First-principles data

Task: estimate the a device simulation on DFT inputs result for tetragonal Ag2ZnSiTe4 in No. 82 (wavelength: 630, thickness: 500, diameter: 5, bias: 0, gap: HSE06, bands: semilocal, electron mobility: 700, hole mobility: 80) (remark: with an input set by hand).
Answer: photodiode electron mobility μn 700.0 cm²/Vs and μh (photodiode) 80.0 cm²/Vs

Task: estimate the Kwant, on bands from HSE06 with spin-orbit coupling result for tetragonal Cu2InAlSe4 in No. 82.
Answer: forward-bias peak tunneling current 3.61 log₁₀ of A/cm², area-specific tunnel resistance at V = 0 -5.1 log₁₀ of Ω cm² and tunneling current density at 0.3 V reverse bias 5.2 log₁₀ of A/cm²

Q: What does r²SCAN give for hexagonal SrNi2Al9 in No. 191?
A: The ρ is 3.55 g/cm3, the decomposition energy ΔEd (compound minus competing phases) is -4 meV/atom, the crystal binding energy relative to isolated atoms is 4.01 eV atom⁻¹ and the Fermi-level density of states is 0.30 per eV per atom.

Q: What does GGA-PBEsol give for C15 CaRh2?
A: The shear modulus is 55 GPa and the Young's modulus of elasticity is 147 GPa.

Q: What does G0W0 from r2SCAN, with spin-orbit coupling where it matters, at 300 K give for hexagonal ZnTiO3?
A: The electron DOS effective mass (G0W0) is 13.78 mₑ.

Q: What does r²SCAN give for Cu2CdSnSeS3 in Cm?
A: The formation energy from the elements is -0.51 eV atom⁻¹.

Task: estimate the r²SCAN result for orthorhombic YFe2SiC in No. 63.
Answer: magnetization M 0.00 μB/atom

Q: What does r²SCAN give for trigonal Ag3In2 (12-32) in No. 164?
A: The surface energy is 0.44 J m⁻².

Task: estimate the r²SCAN result for trigonal GaAlN2 in No. 156.
Answer: ρ 4.75 g/cm3, decomposition energy ΔEd (compound minus competing phases) 8 meV/atom and crystal binding energy relative to isolated atoms 5.14 eV atom⁻¹

Q: What does r²SCAN give for monoclinic RhAl2Si2 in No. 12?
A: The ρ is 4.60 g/cm3, the decomposition energy ΔEd (compound minus competing phases) is 148 meV/atom, the crystal binding energy relative to isolated atoms is 4.77 eV atom⁻¹ and the Fermi-level density of states is 0.23 per eV per atom.

Task: estimate the GGA-PBEsol result for orthorhombic Sc3AlB4 in No. 47.
Answer: magnetization M 0.00 μB/atom

Q: What does G0W0 with spin-orbit coupling give for hexagonal BaIn2P2 in No. 194?
A: The theoretical band gap is 0.85 eV.

Q: What does r2SCAN, with independent particles give for ScZrRu2 in Fm-3m?
A: The film k at 248 nm is 3.11 and the Re(ñ) of the film at 248 nm is 2.07.

Q: What does AMSET without the carriers' screening of phonons (r2SCAN's bands fitted to HSE06's, with spin-orbit coupling) give for monoclinic Cd2ZnTe3 in No. 9?
A: The Fröhlich scattering fraction for electrons in the impurity-free crystal at 600 K is 95 %, the ratio of the maximum n-type power factor along the best axis to the worst-axis power factor at the same carrier concentration (AMSET, 600 K) is 1.0, the (S²σ)_max along the best-performing axis (n-type, T = 600 K, AMSET) is 4.9 μW/(cm K²), the n-type electrical conductivity from AMSET at a carrier density of 10¹⁹ cm⁻³ and T = 600 K is 271 S/cm and the AMSET-calculated mobility at 600 K for an electron concentration of 10¹⁹ cm⁻³ is 169 cm²/Vs.

Q: What does r2SCANh give for monoclinic LuTiTaO6 in No. 14?
A: The theoretical lowest direct bandgap is 4.86 eV, the theoretical energy gap including spin-orbit interaction is 4.84 eV, the ρ is 8.08 g/cm3 and the decomposition energy ΔEd (compound minus competing phases) is -3 meV/atom.

Task: estimate the HSE result for Ca2HfO4 in Pbca.
Answer: theoretical band gap 6.07 eV